Calculated properties

formula; symmetry; case; method; result
monoclinic ordered WS1.5Te0.5; P2/m, No. 10; -; r²SCAN+D3(BJ)-ATM+SOC; m_e* 0.57 m_e
orthorhombic SnSCNF; Pnma, No. 62; -; optPBE-vdW; enthalpy of formation -0.75 eV atom⁻¹
orthorhombic Al3BP3As; Pmm2, No. 25; antimony on the arsenic site, sublattice concentration 1/4; r²SCAN+D3(BJ); substitution energy E_sub 1.47 eV
orthorhombic Hf2Zr4GaSb2; Amm2, No. 38; -; r²SCAN; average distance from Zr to its 11 nearest neighbors 3.168 Å